## SiPCl (space group P1)
r2SCAN+D3(BJ) results
a-axis length: 5.431 Å
b-axis lattice constant: 5.433 Å
unit-cell parameter c: 6.170 Å
theoretical density: 1.995 g cm⁻³
average nearest-neighbor distance: 2.076 Å
d_min(Si–first shell): 2.051 Å

## W₃MoS₄Se₄ (space group P3m1, trigonal), under uniaxial strain of -1.2% in the [11̄00] direction
PBE+D3(BJ) results
a-axis length: 3.186 Å
unit-cell parameter c: 24.96 Å
theoretical density: 8.198 g cm⁻³
average nearest-neighbor distance: 2.451 Å
d_min(W–first shell): 2.403 Å
first-shell W bond distance (max.): 2.532 Å

## TaNbN₂ (space group Pmm2, orthorhombic), under biaxial strain of -1.2% in the (100) plane
PBE results
a-axis length: 2.904 Å
b-axis lattice constant: 2.921 Å
unit-cell parameter c: 15.17 Å
theoretical density: 11.69 g cm⁻³
average nearest-neighbor distance: 2.221 Å
d_min(Ta–first shell): 2.208 Å

## LiVMo₂O₈ (space group C2/c, monoclinic)
PBE+U results
a-axis length: 9.396 Å
b-axis lattice constant: 11.59 Å
unit-cell parameter c: 4.946 Å
conventional-cell β: 90.40 degrees